DFT results

r²SCAN + T-matrix gives Au on Si's site in 4H-SiC in P63mc (4H polytype, hexagonal (h) Si site, charge -1, 2 unpaired electrons) (remark: not checked against measurements; the defect's scattering is probably a little low; a charged defect's resonance can depend on the cell's size; leaves out scattering by the defect's spin or reorientation; the force constants are rough; sensitive to a small gap between the defect's levels) a lowest resonant phonon-scattering frequency (sharp or broad, from the scattering phase shifts) of 2.3 THz.